•Ge≡Ge3 defect near the GeO2/Ge(001) interface, 1.5 Å into the Ge from interface 2, total charge 0, reaction: Ge• + HF → Ge-F + H | LC-ωPBE (remark: one path at one site in one model; the released atom ends up bonded, not free; not checked against measurements) | EIS relative to neutral DB + HF(g) -0.17 eV | ETS − E(DB⁰) − E(HF, gas) 1.76 eV | energy of the final state with respect to the neutral dangling bond plus free HF 0.88 eV
gallium mononitride, Fe_Ga–Mg_Ga pair, charge -1, spin 5/2, about Cs symmetry, nucleus: Fe with 4 N at 1.92 to 1.98 Å, part of the defect and with the most spin | DD-PBE0 on HSE06 geometries | atomic spin population (Voronoi partitioning) 4.052 electrons
amorphous InGaZnO4, O atom (bonded to 2 In and 2 Zn; 3.74 Å from the defect) at an O vacancy with one H 2.2 Å away (charge -1; as H on metal; the missing O was bonded to 1 Ga and 2 Zn; the metals nearest to the vacant site are Zn at 1.6 Å, Ga at 1.7 Å, Zn at 1.7 Å, Zn at 2.7 Å and Zn at 3.3 Å) | r²SCAN (remark: not checked against measurements; a learned potential made the glass; it may ionize in a larger cell; metals trap two of the electrons, and in HSE06 such forms are almost never as stable as charge +1; without the cell's charged background, about 0.2 eV higher per unit of positive charge; with the core hole its sign may differ) | initial-state ΔBE(O 1s) vs. the O mean in the defect-free film -0.46 eV | initial-state O 1s core-level binding energy shift relative to the same atom in the defect-free structure -0.07 eV
heavily doped BP (F-43m) with 1.56% substitution of B by Sn ([Sn] = 6.7×10²⁰ cm⁻³), periodic array of neutral dopants, at the undoped r2SCAN lattice, no spin-orbit coupling | HSE06 on r2SCAN geometries (remark: not checked against measurements) | number of free electrons per dopant atom 1 | calculated host bandgap before doping 1.963 eV
interstitial F in the subsurface of Co/Si-terminated CoSi2(110), the most weakly bound atom of an adsorbed layer of 4.9 F atoms/nm² (4 per cell), with the others left on the surface, most stable site 2.15 to 4.3 Å deep | r2SCAN+rVV10 on rescaled rev-vdW-DF2 geometries (remark: the same calculation in rev-vdW-DF2 missed its lab check on pure metals; metastable, as a structure with another adatom moved lies lower) | energy referenced to fluorine adsorbed on the surface 3.40 eV
aluminium nitride, C_N–Mg_Al pair, charge +1, spin 1/2, about C1 symmetry, nucleus: Al with 3 N at 1.85 to 1.90 Å and 1 C at 2.25 Å, 2.25 Å from the atom with the most spin | HSE06 (remark: this charge is never the stable one) | ²⁷Al CQ 14.5 MHz | asymmetry parameter of the electric-field-gradient (EFG) tensor 0.45 | atomic spin population (Voronoi partitioning) 0.040 electrons | local s-channel spin population (PAW-sphere projection) 0.003 electrons | net p-electron spin within the atom's projector augmented-wave sphere 0.013 electrons | d-orbital spin population in the atom's PAW sphere 0.006 electrons
β-Si3N4(0001) (OH: 6.0 nm⁻², NH: 6.0 nm⁻²), etch step (*N)2(*NH)Si(OH) + H2O(g) + H2O(g) → (*N)2Si(OH)2···*NH2 + H2O(g) (H2O adding across the Si-N back bond (to *NH), with a second H2O as the proton's relay), 1.50 nm² cell | HSE06-D3(BJ)//r2SCAN+rVV10 with a CCSD(T) cluster correction (remark: r2SCAN+rVV10 missed its lab check on barriers; a higher saddle may lie on the way; the surface is metastable, as it has a lower form) | activation energy from the adsorbed state 3.12 eV | relative TS energy (separated reactants = 0) 2.00 eV | reverse activation barrier with respect to the adsorbed final state 1.39 eV
Si–C bond breaking by HF2⁻ ions in aqueous solution for SiF3–CH2Cl, a cluster model of an unexposed or plasma-treated low-k dielectric film, 3 further explicit waters, etchant at 1 mol/L, associative path | ωB97M-V/SMD//B3LYP-D4 (remark: this method missed its lab check; the change with temperature is unreliable) | ΔG‡ at 80 °C (maximum rise in G from the reactants or any prior minimum) 86.7 kJ mol⁻¹ | log10 k (Eyring, per bond, k in s⁻¹, 80 °C, 1 M etchant) 0.0
H replacing O in the TiN(001) / a-Ta2O5 / TiN(001) stack with 5.2 O atoms per nm² in excess, 2.3 Å from the electrode's outer plane at interface 1, at a site bonded to 1 Ta + 1 Ti, 8.6×10¹³ per cm² | r²SCAN (remark: one site in one model; the defect moves or rebonds away from this site; includes a wider rearrangement of the stack; only its sign was checked against measurements) | change in electron barrier height, ΔΦB,n (positive = higher EWF) -0.14 eV
baddeleyite (zirconium(IV) oxide), point defect Sc_Zr, charge 0, spin 1/2, about C1 symmetry, nucleus: O with 2 Zr at 2.17 to 2.26 Å and 1 Sc at 2.20 Å, with the most spin | r2SCAN on HSE06 geometries (remark: a lower, rearranged state exists) | ¹⁷O quadrupole coupling constant -12.5 MHz | atomic spin population (Voronoi partitioning) 0.723 electrons
disilicon dinitride oxide, lattice N atom given an initial recoil energy, sinoite structure, axes c < b < a, bonded to 3 Si, 200-atom cell at 0 K, kicked along [-0.36 -1 0.1], 69° from pointing at a bonded neighbour, on a line that passes 0.2 Å from the O atom 4.1 Å ahead, one trajectory after a recoil of 17.2 eV | HSE06 on r2SCAN geometries (remark: not checked against measurements) | max. PE over trajectory frames (perfect lattice taken as zero) 16.10 eV
rhombohedral barium metatitanate, point defect Mn_Ba | r²SCAN | r_min(Mn–O), charge state q = +4 1.54 Å | displacement of Mn from the lattice site in charge state +4 1.20 Å | r_min(Mn–O), charge state q = +1 1.91 Å | displacement of Mn from the lattice site in charge state +1 1.30 Å
gaseous Pt(CO)3, name: tricarbonylplatinum | binary-encounter-Bethe (BEB) theory on G0W0 levels//ωB97X-D3(BJ) (remark: not checked against measurements) | maximum total electron-impact ionization cross section 15.5 Å² | energy of the electron-impact ionisation cross-section maximum 86 eV
added In atom in a-HfO2, mean over cells' lowest sites | HSE06 on r2SCAN geometries (remark: not checked against measurements; a learned potential made the glass; charge or spin leaves the guest in some cells) | (1+/0) donor level above the valence band 4.49 eV
the product complex of the gas-phase ligand exchange Ir(hfac)(CO)2 + BH3 → IrH(CO)2 + BH2OC(CF3)(CHC(CF3)(O)), singlet; hfac: hexafluoroacetylacetonate | r2SCAN-D4//ωB97X-D3(BJ) (remark: not checked against measurements) | H(298 K) − ΣH(free reactants, 298 K) -82.5 kJ mol⁻¹
surface-hydroxylated m-HfO2(-111) (2.3 OH_t and 2.3 OH_br per nm²), C atom (in C8H19N2OW; bonded to 3 H and C; one of 6 alike) of the adsorbed product of the step O-W(NtBu)2(NMe2)* + H2O → O-W(NtBu)2(OH)* + HNMe2 (earlier: W(NtBu)2(NMe2)2 binds at O-H and loses NMe2 as HNMe2), coverage 0.76 per nm² | PBEsol ΔSCF on r2SCAN+rVV10 geometries (remark: its lab check passed, but had no case like this; the product may have lower forms) | C 1s binding energy (referenced to the vacuum level of the adsorbate-free surface, calibrated to one measured line) 289.77 eV